formula	method	closest atomic contact across the interface [Å]	potential step due to the interface dipole [eV]
Fm3̄m LaMg₃(110)/Fm3̄m MgO(100) interface	r²SCAN+rVV10	2.22	1.61
P2₁/c Co₂Al₉(101)/Fm3̄m Li₂O(111) interface	r²SCAN+rVV10	1.81	2.90
Pnma PtGe(011)/P3̄m1 TiS₂(0001) interface	r²SCAN+rVV10	2.32	-1.05
Fm3̄m PtSn₂(111)/F4̄3m GaAs(111)B interface	r²SCAN+rVV10	2.37	-0.19